{"compound": "sphalerite zinc selenide", "system": "N_Se, charge state -1", "method": "HSE06 (partly with r²SCAN force constants) + T-matrix", "remark": "not checked against measurements; the defect's scattering is probably a little low; a charged defect's resonance can depend on the cell's size", "first (lowest) phonon-scattering resonance frequency, from phase shifts, whether sharp or broad [THz]": 2.9}
{"compound": "zinc blende GeSi", "system": "Pt_i, ordered cell, neutral defect", "method": "PBEsol (partly with r²SCAN force constants) + T-matrix", "remark": "not checked against measurements; from a small supercell, whose images affect the defect strongly; the real, disordered material conducts heat much less well; rough, as an atom is too loosely held to be harmonic", "first (lowest) phonon-scattering resonance frequency, from phase shifts, whether sharp or broad [THz]": 0.85}